Computed values

gas-phase ion-pair formation e⁻ + Ru(dmae) → Ru⁻ + dmae⁺ (rearranged) + e⁻, dmae: 2-dimethylaminoethoxo by ωB97M-V//ωB97X-D3(BJ) (remark: not checked against measurements; a ground state's spin is unsure; an atom's spin-orbit lowering may be too small) => thermochemical threshold energy at 0 K 7.29 eV
bare Mo(110), ordered monolayer of the carboxylic acid C5H10O2 (R-COOH → RCOO* + ½ H2, R = butyl), 3.58 molecules per nm², 1 per cell by optB88-vdW on rev-vdW-DF2 geometries (remark: not checked against measurements; noisy by about 0.05 eV) => work function of the uncoated surface 4.85 eV
the fcc Ir(111) / MnP-type PtSi(010) junction, listed from the bottom up, matched at 15:3 surface cells, strained by up to 2.9%, each crystal's close-packed rows turned from the last one's by 4° by r2SCAN meta-GGA (remark: an idealized interface) => net Bader charge per area of the lower Ir -4.0 e/nm², net Bader charge per area of the upper PtSi 4.0 e/nm²
Si2N2O [Cmc21], Fe on Si's site, in its lowest form at each charge by HSE06 hybrid DFT (remark: the supercell may bias an open shell's anisotropy; not checked against measurements) => lowest principal value of the elastic dipole (positive if it expands the crystal) (charge -1, Fermi level at the valence band top) 7.2 eV, middle principal value of the elastic dipole (positive if it expands the crystal) (charge -1, Fermi level at the valence band top) 11.1 eV, highest principal value of the elastic dipole (positive if it expands the crystal) (charge -1, Fermi level at the valence band top) 13.7 eV
(Ga, Sb) co-doped rutile TiO2 with 1 Ga and 1 Sb on Ti sites in 8 formula units, stress-free orthorhombic cell (Imm2), most stable ordering examined by DD-PBE0 on r²SCAN+rVV10 geometries (remark: not checked against measurements) => theoretical band gap 3.2 eV
WCl6 adsorbed on TiN(111), with a full layer of NH in the places of the next N, coverage 1.08 per nm², intact by vdW-DF2 (remark: not checked against measurements; an idealized termination) => adsorption energy (negative if bound) -1.85 eV
the aqueous cleavage of the Si-N bond of Si(OH)3-NH2 (a cluster model of silicon nitride) by OH⁻ with N(CH3)4⁺, 3 further explicit waters, etchant at 1 mol/L, its parts already together, associative path by r²SCAN-D4/SMD//B3LYP-D4 (remark: this method missed its lab check) => Gibbs energy of the reactant complex relative to the separated reactants (25 °C) -16.9 kJ/mol, Gibbs energy of the first transition state relative to the separated reactants (Si-O forms, 25 °C) 35.3 kJ/mol, Gibbs energy of the first intermediate relative to the separated reactants (adduct, 25 °C) 17.1 kJ/mol, Gibbs energy of the second transition state relative to the separated reactants (H transfer, 25 °C) 16.2 kJ/mol, Gibbs energy of the second intermediate relative to the separated reactants (adduct, 25 °C) -6.8 kJ/mol, Gibbs energy of the third intermediate relative to the separated reactants (adduct, 25 °C) -12.4 kJ/mol
LiNbO3 [R3c], LiNbO3-type structure, in uniaxial strain normal to (11-20), lateral lattice held by r2SCAN meta-GGA (remark: not checked against measurements) => ideal strength in uniaxial strain (first peak of the true stress) 10.2 GPa, engineering tensile strain at the peak stress 7.5 %, ratio of the ideal strength to the longitudinal modulus 0.049
low-density a-InGaZnO4 (ρ = 5.24 g/cm³), O atom (of a hydroxyl; neighbours In at 2.07 Å (which has 6 O), In at 2.11 Å (6 O); H at 0.977 Å; 0.98 Å from the defect) at an O vacancy holding two H (charge +2; as one H on metal and a hydroxyl; the missing O was bonded to 2 Ga and 2 Zn; nearest metals Ga at 1.8 Å, Ga at 1.9 Å, Zn at 2.6 Å, Zn at 3.4 Å and Zn at 3.6 Å) by r2SCAN meta-GGA (remark: not checked against measurements; a learned potential made the glass; includes a lasting rearrangement of the glass; without the cell's charged background, about 0.2 eV higher per unit of positive charge; with the core hole its sign may differ) => initial-state O 1s binding-energy shift (relative to its element's mean in the defect-free film) 0.26 eV, initial-state O 1s binding-energy shift (relative to the same atom without the defect) 0.63 eV
Cu (copper) [Fm-3m], Al_Cu–Mn_Cu defect pair, 108-site supercell, pair separation 3.56 Å, lattice-site separation 3.57 Å, 4 common host neighbors by r2SCAN meta-GGA => change in the relaxation volume on pairing -0.1 Å³, largest displacement of a host atom 0.04 Å, Bader charge of Al 1.76 e, shortest Al-Cu distance 2.54 Å, displacement of Al off the lattice site 0.01 Å, Bader charge of Mn 0.73 e
displacement of 2 H2O from [Co(H2O)6]²⁺(aq) by C5H7O2⁻(aq) to form [Co(C5H7O2)(H2O)4]⁺(aq), ligand, in any protonation state: acetylacetonate by ωB97M-V/C-PCM//B3LYP-D4 with no outer waters (remark: the same calculation in ωB97M-V/SMD missed its lab check) => log10 of the binding constant at 25 °C 18.9
SiBr4 on the Mo/Si-terminated (110) surface of tetragonal MoSi2 by rev-vdW-DF2 => shortest bond from adsorbate Br to surface Mo 2.66 Å, shortest bond from adsorbate Si to surface Si 2.53 Å, longest Br-Si bond length within the adsorbate 2.55 Å